With DFT (r2SCAN), we obtain for CaPdAs (I41md) a mean Bader charge (Ca) of 1.46 e, a mean Bader charge (Pd) of -0.67 e and a mean Bader charge (As) of -0.79 e.

Calculations on Ho₂(C₂O₄)(HPO₃)₂·4H₂O (P1̄, no. 2) with DFT (r2SCAN) yield a mean Bader charge (Ho) of 2.33 e, a mean Bader charge (H) of 0.39 e, a mean Bader charge (C) of 1.76 e, a mean Bader charge (P) of 3.67 e and a mean Bader charge (O) of -1.39 e.

With DFT (r2SCAN), we obtain for LaCeGe₄ (I4̄m2, no. 119) a mean Bader charge (La) of 1.48 e, a mean Bader charge (Ce) of 1.46 e and a mean Bader charge (Ge) of -0.73 e.

With DFT (r2SCAN), we obtain for Y6NiSe5 (C2/m) a mean Bader charge (Y) of 1.70 e, a mean Bader charge (Ni) of -2.58 e and a mean Bader charge (Se) of -1.53 e.

With DFT (r2SCAN), we obtain for BaPr₂ZnS₅ (I4/mcm, no. 140) a mean Bader charge (Ba) of 1.54 e, a mean Bader charge (Pr) of 1.96 e, a mean Bader charge (Zn) of 0.94 e and a mean Bader charge (S) of -1.28 e.

Calculations on NiPt₆Au (P4/mmm, no. 123) with DFT (r2SCAN) yield a mean Bader charge (Ni) of 0.59 e, a mean Bader charge (Pt) of -0.11 e and a mean Bader charge (Au) of 0.04 e.

With r2SCAN+rVV10, we obtain for Y₄AlSe₃ (Cmmm, no. 65) a mean Bader charge (Y) of 1.64 e, a mean Bader charge (Al) of -1.86 e and a mean Bader charge (Se) of -1.56 e.

With r2SCAN+U, we obtain for ZnCo₂SbO₆ (P1, no. 1) a mean Bader charge (Zn) of 1.40 e, a mean Bader charge (Co) of 1.50 e, a mean Bader charge (Sb) of 3.01 e and a mean Bader charge (O) of -1.23 e.